## a-InGaZnO4 cooled at a rate of 270 × 10¹² K/s, Ga atom (bonded to 5 O at 1.82 to 2.02 Å), defect-free, quenched sample 7
LAK on r²SCAN geometries results
remark: such values missed their lab check; a learned potential made the glass
NQCC C_Q for Ga-71: -11.0 MHz